With LAK on r2SCAN geometries, we obtain for an In atom (bonded to 5 O at 2.01 to 2.27 Å) in amorphous InGaZnO4 of low density (4.75 g/cm³) (defect-free, quenched sample 4) (remark: such values missed their lab check, which had only other elements; a learned potential made the glass) a quadrupole coupling C_Q of ¹¹⁵In of -190 MHz. Calculations on the etch step (*N)2(*NH)Si(SH) + HF(g) → (*N)2(*NH)SiF + H2S(g) (HF replacing SH) on β-Si3N4(0001) with 6.0 NH2 and 6.0 NH per nm² (1.50 nm² cell) with r2SCAN+rVV10 (remark: so low a frequency is only rough) yield a lower bound on the transition state's imaginary frequency of 177 cm-1. Calculations on Ag adatom on a free-standing InSe monolayer containing a single top-layer Se vacancy (landing site for approach from below) with r2SCAN+rVV10 (remark: this method missed its lab check) yield a height above the sheet's mid-plane of -4.10 Å. Calculations on an O vacancy in rock-salt magnesium oxide (net charge +2 e) with DFT-r2SCAN yield a Bader charge of Mg (mean over 6 atoms 2.3 Å from the defect's centre) of 1.65 e and a Bader charge of O (mean over 10 atoms 2.9 Å from the defect's centre) of -1.67 e.